At the r2SCAN+rVV10 level, HfI4 adsorbate on the clean (111) surface of iridium (0.98 intact molecules per nm²) (remark: partly dissociated, with a bond stretched by over 18%; at best metastable, as a reacted form is lower in r2SCAN+rVV10) shows a shortest Hf(adsorbate)-Ir(surface) bond length of 2.45 angstrom, a shortest I(adsorbate)-Ir(surface) bond length of 2.71 angstrom and a largest change in Hf–I bond distance upon adsorption of 0.671 angstrom.